TlGaSSe, 2D sheet; PBEsol+D3(BJ); calculated smallest valence-to-conduction band gap at the same k-point 0.490 eV
GeSiC2 (P-6m2); HSE06@PBE; calculated smallest valence-to-conduction band gap at the same k-point 2.321 eV